In experiments on ZrSi2 (Cmcm), the band gap is 0 eV (metallic, no gap). We ran rSCAN on zirconium disilicide (Cmcm) and found that its calculated band gap is 0.00 eV.